When C-site N (N_C) (next to 3 Si and 1 Ta) in trigonal TaSiC2 (P3m1, no. 156) (with 25% nitrogen and +4.5% equibiaxial strain parallel to (0001) in the ordered crystal's frame) is calculated with WC, the DOS within ~0.4 eV of EF is 0.439 states/eV per atom. We ran PBEsol on a neutral Al vacancy (next to 8 Al, 3 Ti and 1 W) in TiWAl6 (C2/m) (24-atom cell) and found that its DOS within ~0.4 eV of EF is 0.404 states/eV per atom. We ran WC on tetragonal Sr2TiNbO6 (P4/mmm, no. 123) and found that its DOS within ~0.4 eV of EF is 0.197 states/eV per atom. When triclinic ordered Hf0.5Ti0.5Si2 (P-1, no. 2) is calculated with PBE, the DOS within ~0.4 eV of EF is 0.281 states/eV per atom. We ran PBEsol on orthorhombic La-123 (remark: doubtful) and found that its DOS within ~0.4 eV of EF is 0.338 states/eV per atom. When a neutral K-on-In antisite (K_In) in cubic KInSn (F-43m, no. 216) (periodic cell with 24 atoms) is calculated with optB88-vdW, the DOS within ~0.4 eV of EF is 0.375 states/eV per atom. We ran PBEsol on Pb substituting for Pt in PtNiSi2 (P4mm) (12.5% Pb) and found that its DOS within ~0.4 eV of EF is 0.403 states/eV per atom. When the neutral Ti vacancy (V_Ti) in hexagonal TiMoS4 (P-6m2, no. 187) (periodic cell with 24 atoms) is calculated with revPBE (remark: doubtful: the cell, or its vacuum, may be too small for this result), the DOS within ~0.4 eV of EF is 0.101 states/eV per atom. We ran MS2 on cubic Li3TlTe3 (Pm-3m, no. 221) (remark: doubtful) and found that its DOS within ~0.4 eV of EF is 0.310 states/eV per atom. We ran r2SCAN on a neutral N vacancy (next to 1 Hf, 3 Ti and 2 Zr) in HfZrTi4N6 (C2/m) (24-atom cell) and found that its DOS within ~0.4 eV of EF is 0.387 states/eV per atom. We ran PBEsol on P-site Si (Si_P) in tetragonal Y2PCl3 (P4/mmm, no. 123) (substitution level 1/4) (remark: doubtful) and found that its DOS within ~0.4 eV of EF is 0.197 states/eV per atom. We ran r²SCAN+rVV10 on neutral B at an interstitial site (B_i) in orthorhombic NbWMoSi6 (Fmm2, no. 42) (periodic cell with 27 atoms) and found that its DOS within ~0.4 eV of EF is 0.142 states/eV per atom.